Simulation summary

VBrCl in Cm, uniaxially strained by +1% along [100]
functional: HSE06
magnetic moment: 0.00 μB per atom

IrMn in P4/mmm
functional: GGA-PBE
magnetic moment: 0.00 μB per atom

Fe7CoPdNi5 in P4mm, (001)-plane biaxial strain: -1.5%
functional: rSCAN
magnetic moment: 1.77 μB per atom

monoclinic sodium nickel oxide
functional: GGA-PBE
remark: not the ground state
magnetic moment: 0.00 μB per atom

manganese bromide in C2/m, shear strain of +4.5% between the [010] and [001] directions
functional: SCAN
magnetic moment: 0.00 μB per atom

Fe6PtGe in P4/mmm
functional: r²SCAN
magnetic moment: 2.06 μB per atom

Pd4Co2Si3 in Amm2, spins ferromagnetic
functional: GGA-PBE
magnetic moment: 0.10 μB per atom

FeCrSiGe in P21, +1% biaxial strain in the (100) plane
functional: LDA
magnetic moment: 0.40 μB per atom